Calculated properties

* Rh2InAl (P4/mmm): r2SCAN mean atoms-in-molecules (AIM) basin volume for Rh 19.6 Å3, mean atoms-in-molecules (AIM) basin volume for In 14.9 Å3, mean atoms-in-molecules (AIM) basin volume for Al 5.3 Å3
* LiPrGe (P-62m): r2SCAN mean atoms-in-molecules (AIM) basin volume for Li 3.9 Å3, mean atoms-in-molecules (AIM) basin volume for Pr 24.0 Å3, mean atoms-in-molecules (AIM) basin volume for Ge 41.0 Å3
* Li2MnSn3O8 (R-3m): r2SCAN+U mean atoms-in-molecules (AIM) basin volume for Li 3.6 Å3, mean atoms-in-molecules (AIM) basin volume for Mn 10.0 Å3, mean atoms-in-molecules (AIM) basin volume for Sn 10.1 Å3, mean atoms-in-molecules (AIM) basin volume for O 15.7 Å3
* Ni4 Pt1 Sc1 (F-43m, #216): r2SCAN mean atoms-in-molecules (AIM) basin volume for Sc 9.6 Å3, mean atoms-in-molecules (AIM) basin volume for Ni 11.6 Å3, mean atoms-in-molecules (AIM) basin volume for Pt 19.7 Å3
* Ga1 Pd1 Zr1 (P-6m2, #187): r2SCAN mean atoms-in-molecules (AIM) basin volume for Zr 14.5 Å3, mean atoms-in-molecules (AIM) basin volume for Pd 20.5 Å3, mean atoms-in-molecules (AIM) basin volume for Ga 17.1 Å3
* Cu4 Fe1 Se4 (I-42m, #121): r2SCAN mean atoms-in-molecules (AIM) basin volume for Cu 14.2 Å3, mean atoms-in-molecules (AIM) basin volume for Fe 11.6 Å3, mean atoms-in-molecules (AIM) basin volume for Se 26.0 Å3
* Ba2 In12 Pd7 (P-6, #174): r2SCAN mean atoms-in-molecules (AIM) basin volume for Ba 26.6 Å3, mean atoms-in-molecules (AIM) basin volume for Pd 22.7 Å3, mean atoms-in-molecules (AIM) basin volume for In 21.1 Å3
* Y2AgAu3Al4 (P-4m2): r2SCAN mean atoms-in-molecules (AIM) basin volume for Y 16.6 Å3, mean atoms-in-molecules (AIM) basin volume for Ag 24.1 Å3, mean atoms-in-molecules (AIM) basin volume for Au 33.9 Å3, mean atoms-in-molecules (AIM) basin volume for Al 9.0 Å3
* Ca2Au2Bi (P4/mbm): r2SCAN+rVV10 mean atoms-in-molecules (AIM) basin volume for Ca 13.6 Å3, mean atoms-in-molecules (AIM) basin volume for Au 29.8 Å3, mean atoms-in-molecules (AIM) basin volume for Bi 36.0 Å3
* HoCoGe (Pnma): r2SCAN mean atoms-in-molecules (AIM) basin volume for Ho 15.8 Å3, mean atoms-in-molecules (AIM) basin volume for Co 15.5 Å3, mean atoms-in-molecules (AIM) basin volume for Ge 20.7 Å3
* CrMnSb2 (P-3m1): r2SCAN mean atoms-in-molecules (AIM) basin volume for Cr 13.2 Å3, mean atoms-in-molecules (AIM) basin volume for Mn 13.6 Å3, mean atoms-in-molecules (AIM) basin volume for Sb 29.9 Å3
* Br6 Ca1 Cs1 U1 (P-31c, #163): r2SCAN+U mean atoms-in-molecules (AIM) basin volume for Cs 41.3 Å3, mean atoms-in-molecules (AIM) basin volume for Ca 13.9 Å3, mean atoms-in-molecules (AIM) basin volume for U 23.1 Å3, mean atoms-in-molecules (AIM) basin volume for Br 44.3 Å3
* Al1 Au3 Ca4 (Pmm2, #25): r2SCAN mean atoms-in-molecules (AIM) basin volume for Ca 15.4 Å3, mean atoms-in-molecules (AIM) basin volume for Au 38.3 Å3, mean atoms-in-molecules (AIM) basin volume for Al 30.6 Å3
* F7 Li3 W1 (R3m, #160): r2SCAN+U mean atoms-in-molecules (AIM) basin volume for Li 3.3 Å3, mean atoms-in-molecules (AIM) basin volume for W 11.3 Å3, mean atoms-in-molecules (AIM) basin volume for F 15.0 Å3
* BaUTiO6 (P21/c): r2SCAN mean atoms-in-molecules (AIM) basin volume for Ba 25.3 Å3, mean atoms-in-molecules (AIM) basin volume for U 14.0 Å3, mean atoms-in-molecules (AIM) basin volume for Ti 7.7 Å3, mean atoms-in-molecules (AIM) basin volume for O 15.4 Å3
* Ag1 Bi1 S8 Y4 (R3m, #160): r2SCAN+rVV10 mean atoms-in-molecules (AIM) basin volume for Ag 24.2 Å3, mean atoms-in-molecules (AIM) basin volume for Y 15.2 Å3, mean atoms-in-molecules (AIM) basin volume for Bi 21.7 Å3, mean atoms-in-molecules (AIM) basin volume for S 32.2 Å3